Computed values

Task: estimate the optB88-vdW result for a neutral tin monovacancy (V(Sn)) (next to 3 La and 6 Mg) in MgLaSn (P31m) (27-atom cell, from the pure elements) (remark: doubtful: it includes the strain energy of another functional's geometry).
Answer: formation enthalpy 1.39 eV

Task: estimate the r²SCAN+SOC result for the (110) face of CrRh (P4/mmm) (11.1 Å film).
Answer: D(E) averaged from about 0.2 eV below to about 0.2 eV above E_F 1.035 states/eV per atom, largest atomic spin magnetic moment 3.731 μ_B and maximum absolute local orbital moment 0.062 μ_B

Q: What does PET-OMat-S (machine-learned potential) give for iron on the nickel site (Fe(Ni)) (11-fold site) in Ni2Sn (P63/mmc) (1 in 24)?
A: The ΔE_sub is 0.93 eV.

Q: What does r2SCAN meta-GGA give for nitrogen on the oxygen site (N(O)) (next to 1 Mg and 3 Sn) in MgSnO2 (Ama2) (1 in 16)?
A: The net spin magnetic moment per cell is 1 μ_B and the largest atomic spin magnetic moment is 0.272 μ_B.

Task: estimate the r2SCAN meta-GGA result for Ce substituting for Ba in Ba2CuO3 (Immm) (1 in 10).
Answer: D(E) averaged from about 0.4 eV below to about 0.4 eV above E_F 0.399 states/eV per atom

Task: estimate the HSE12 result for a neutral Re antisite on the Se site (site 4 of 4) in Nb₂ReSe₈W (Pmm2) (calculated in a cell of 24 atoms).
Answer: net spin magnetic moment per cell 1 μ_B and largest atomic spin magnetic moment 0.692 μ_B

Task: estimate the GGA-PBEsol result for RhCo (P-3m1).
Answer: calculated band gap E_g 0.00 eV

Task: estimate the GGA-PBEsol result for a neutral cobalt monovacancy (V(Co)) (site 1 of 5) in IrCo14Pt (P4/mmm) (32-atom cell).
Answer: D(E) averaged from about 0.4 eV below to about 0.4 eV above E_F 1.255 states/eV per atom, spin polarization ratio near the Fermi energy -47.96 %, net spin magnetic moment per cell 46.03 μ_B and largest atomic spin magnetic moment 1.747 μ_B

Experiment gives CdS0.8Te0.2 (alloy, wurtzite, P63mc) an optical gap of 2.0 eV (film, direct allowed transition, optical transmission).
Task: estimate the HSE12 result for the (100) face of Cd5S4Te (I-4m2) (8.5 Å film).
Answer: calculated smallest direct gap 2.126 eV

Task: estimate the BEEF-vdW result for L21 NbCo2Ga.
Answer: D(E) averaged from about 0.4 eV below to about 0.4 eV above E_F 0.412 states/eV per atom, spin polarization ratio near the Fermi energy 33.26 % and largest atomic spin magnetic moment 1.010 μ_B

Task: estimate the PBEsol+SOC result for Sn3Ge5 (P-43m).
Answer: D(E) averaged from about 0.4 eV below to about 0.4 eV above E_F 0.078 states/eV per atom

Q: What does HISS give for the (10-10) face of SrPd2In (P63/mmc) (4.0 Å film)?
A: The calculated band gap E_g is 0.00 eV.

Task: estimate the GGA-PBEsol result for tin on the indium site (Sn(In)) in antiperovskite Sm3InN (1 in 8).
Answer: unit cell dimension a 4.910 Å, ⟨d_NN⟩ (dopant site, 12-fold coordination) 3.462 Å and change in cell volume per atom -0.136 %

Q: What does HSEsol give for the (110) face of CuPtSb (F-43m) (12.9 Å film) (remark: doubtful: it includes the strain energy of another functional's geometry)?
A: The surface energy is 1.04 J m⁻².

Q: What does r2SCAN meta-GGA give for a (001) thin film of Cu2Al (about 11 Å thick) (remark: doubtful)?
A: The work function φ is 4.52 eV.

Q: What does r2SCAN meta-GGA give for VCo (Pm-3m)?
A: The average volume per atom is 12.1 Å3/atom.

Task: estimate the GGA-PBEsol result for Mn substituting for Ti in cubic SrTiO3 (Pm-3m) (1 in 8).
Answer: ΔE_sub 4.29 eV

Q: What does MACE-MPA-0 (machine-learned potential) give for Zn substituting for Al in β-Al2TiO5 (Cmcm) (1 in 12)?
A: The ΔE_sub is 5.26 eV.

Task: estimate the r²SCAN+rVV10 result for a two-dimensional (2D) nanosheet of Ge2SnF8 (C2/m) (1 layer).
Answer: electron affinity χ 3.25 eV

Task: estimate the GGA-PBEsol result for the (010) face of HgSn3SbAs (P21/m) (4.1 Å film).
Answer: surface energy 0.36 J m⁻²

Q: What does DFT-LDA give for CeFeGe3 (Fmm2)?
A: The average volume per atom is 17.1 Å3/atom.

Q: What does HSE06 hybrid DFT give for a sheet of InSbGeTe4 (remark: doubtful)?
A: The ionization potential (IP) is 5.07 eV.

Q: What does r2SCAN meta-GGA give for the (100) face of YCo2Ge2 (P4/nmm) (8.0 Å film)?
A: The surface energy is 1.56 J m⁻².

Q: What does SevenNet-0 (machine-learned potential) give for a neutral oxygen monovacancy (V(O)) (next to 1 Hf and 1 Zr) in Ba3Hf2ZrO9 (P-3m1) (45-atom cell, from the pure elements)?
A: The formation enthalpy is 6.47 eV.